DFT results

W2Ga (space group I4/mcm) | HSE12s | calculated band gap: 0.00 eV
La2Cu (space group R-3m) | LDA (remark: doubtful: it includes the strain energy of another functional's geometry) | E_f: 0.14 eV per atom